With DFT (PBEsol), we obtain for FeScBi2O6 (R3) a magnetic moment of 0.50 μB per atom.
With DFT (LDA), we obtain for a (11-20) slab of Ni2CoSi6 (P-3m1) (slab thickness = 7.6 Å) (remark: doubtful: it includes the strain energy of another functional's geometry) a γ_surf of 1.80 J/m^2.
Calculations on thortveitite (Sc2Si2O7) (C2/m) with DFT (PBEsol) yield an enthalpy of formation of -3.21 eV/atom.
Calculations on W4As4I3Br (Pm) with DFT (LDA) yield a computed band gap of 0.00 eV.
Calculations on ordered Si0.5Ge0.1Sn0.4 (R3m) with DFT (PBE) yield a bulk elastic modulus of 56 GPa.
With SevenNet-l3i5 (machine-learned potential), we obtain for ordered FeTe1.5S0.5 (Pm) a bulk elastic modulus of 86 GPa.
With DFT (PBEsol), we obtain for a (100) slab of Ga2InPAs2 (Imm2) (slab thickness = 8.1 Å) a computed lowest direct band-gap energy E_dir of 1.169 eV.
With DFT (PBEsol), we obtain for bcc Li a mean density of states in a window of roughly ±0.4 eV centred on EF of 0.485 states/eV per atom.
Calculations on a (110) slab of NiPtSi2 (P4mm) (slab thickness = 6.9 Å) with DFT (PBEsol) yield an E_vac − EF of 5.05 eV.
Calculations on a (110) slab of Ga2ZrSc (Pmmm) (slab thickness = 4.8 Å) with DFT (PBEsol) yield a γ_surf of 1.49 J/m^2.
With r2SCAN+rVV10, we obtain for a (100) slab of TaCrO4 (Pmn21) (slab thickness = 9.1 Å) a maximum spin magnetic moment on a single atom of 2.343 Bohr magnetons.
With DFT (PBEsol), we obtain for zinc-blende GaP (F-43m) an enthalpy of formation of -0.41 eV/atom. Experiment gives it a formation enthalpy of -101 kJ/mol.